DFT results

the transition state for diffusion of C into the ferromagnetic Co(0001) surface, 2.1 C atoms/nm², between its most stable site up to 2.15 Å deep and that 2.15 to 4.3 Å deep by rev-vdW-DF2 -> lower transverse-mode frequency of carbon in the rigid-lattice approximation 748 cm^-1, vibrational wavenumber of C in the frozen host (upper of two modes normal to the path) 762 cm^-1
interstitial carbon impurity just beneath the (100) face of molybdenum, 1.3 C atoms/nm², most stable site up to 2.15 Å deep by rev-vdW-DF2 -> lowest of the three vibrational frequencies of C (host atoms fixed) 528 cm^-1, middle of the three vibrational frequencies of C (host atoms fixed) 529 cm^-1, ν_max(C) (highest of 3 modes, fixed host) 802 cm^-1
subsurface interstitial C under the N-terminated ε-TaN(10-11) surface, 1.2 C atoms/nm², most stable site up to 2.15 Å deep by rev-vdW-DF2 (remark: a host atom moved far off its site; metastable, as a structure with a displaced host atom lies lower) -> lowest of the three vibrational frequencies of C (host atoms fixed) 429 cm^-1, middle of the three vibrational frequencies of C (host atoms fixed) 538 cm^-1, ν_max(C) (highest of 3 modes, fixed host) 820 cm^-1